Simulation summary

At the DFT-PBEsol level, the (100) surface of InGa4P4Sb [Imm2] (4.0 Å film) shows a surface formation energy of 0.56 J/m2. At the SevenNet-0 (machine-learned potential) level, a (001) slab of Au9 Mg2 [No. 12] (18.7 Å film) shows a surface formation energy of 0.79 J/m2. According to optB88-vdW, a (010) slab of Nb5 V1 [No. 12] (20.4 Å film) (remark: doubtful: it includes the strain energy of another functional's geometry) has a surface formation energy of 2.11 J/m2. At the HISS level, a (311) slab of Ga1 Mg3 [No. 221] (11.7 Å film) (remark: doubtful: it includes the strain energy of another functional's geometry) shows a surface formation energy of 0.75 J/m2. At the PET-OMat-S (machine-learned potential) level, a (101) slab of Al4 Cr1 Ru5 [No. 123] (11.6 Å film) shows a surface formation energy of 2.53 J/m2. At the PET-OMat-S (machine-learned potential) level, the (101) surface of Nb4CrSi3 [I4/mcm] (8.8 Å film) shows a surface formation energy of 2.26 J/m2. According to DFT (LDA), a (110) slab of B1 PbTe (9.1 Å film) (remark: doubtful: it includes the strain energy of another functional's geometry) has a surface formation energy of 0.39 J/m2. According to DFT-PBEsol, a (100) slab of epsilon-Ag₃Sn (4.8 Å film) has a surface formation energy of 0.79 J/m2. According to r2SCAN+SOC, a (010) slab of Au3 Mg2 Sn1 Sr3 [No. 38] (20.2 Å film) (remark: doubtful: it includes the strain energy of another functional's geometry) has a surface formation energy of 0.84 J/m2. According to DFT-PBEsol, a (110) slab of Hf1 O4 W1 [No. 109] (9.6 Å film) has a surface formation energy of 1.33 J/m2. At the hybrid DFT (HSE06) level, a (010) slab of Ag1 Cu5 [No. 38] (5.3 Å film) (remark: doubtful: it includes the strain energy of another functional's geometry) shows a surface formation energy of 1.28 J/m2. According to MS1, a (001) slab of orthorhombic CaZrO₃ [No. 62] (11.1 Å film) (remark: doubtful: it includes the strain energy of another functional's geometry) has a surface formation energy of 1.11 J/m2.